Simulation summary

additional niobium atom in the amorphous Ti42Si8N50 matrix, relaxed from the largest voids, mean over sites by r2SCAN (remark: a learned potential made the glass) -> Bader charge of Nb (at the easiest hop's saddle) 1.51 e, Bader volume of Nb (at the easiest hop's saddle) 14.6 Å³, magnetic moment of Nb (at the easiest hop's saddle) 0.1 μB, distance from Nb to its nearest atom (at the easiest hop's saddle) 2.01 Å
substitutional Nb on the Ta site in amorphous Ta50Si20N30, mean over sites by r2SCAN (remark: a learned potential made the glass) -> Bader charge of Nb 1.14 e, Bader volume of Nb 14.2 Å³, magnetic moment of Nb 0 μB, distance from Nb to its nearest atom 2.13 Å